compound	symmetry	case	functional	ΔEf [eV/atom]	lab value
monoclinic Na2GeReO6	P21/c	-	r2SCAN	-1.8	-
SrMnCuAs2	I-4m2	-	r2SCAN	-0.8	-
tetragonal NaLaFe4P4	P4/mmm	non-spin-polarized	r2SCAN+rVV10	-0.6	-
orthorhombic SnS	Ama2	-	rev-vdW-DF2	-0.5	SnS (Pnma): formation enthalpy -100.42 kJ/mol (298 K)
monoclinic Ba2SrCu3O6	C2/m	-	HSE06	-1.7	-
tetragonal Ce3B12N2	I4/mmm	-	r2SCAN	-0.8	-
cubic Fr2GeF6	Fm-3m	-	r2SCAN+rVV10	-3.0	-
Ru3Sn7	Im-3m	-	r2SCAN	-0.2	-
orthorhombic Be2CoO3	Cmc21	-	r2SCAN+U	-2.4	-
rhombohedral Ba2AuAs	R-3m	non-spin-polarized	r2SCAN+rVV10	-1.1	-
tetragonal BaMnO2	P41212	-	r2SCAN	-2.3	-
trigonal MgTiN2	P3m1	-	PBE	-1.2	-
La2MgTiO6	I4/m	-	HSE06	-3.4	-
monoclinic Fe3PdAs4	P21/m	-	r2SCAN	-0.1	-
hexagonal AgO	P63/mmc	-	PBE	0.1	AgO (P21/c): formation enthalpy -12.15 kJ/mol, or -0.06296 eV/atom (298 K)
tetragonal TiAgAu2Sn2	I-42d	-	r2SCAN	-0.2	-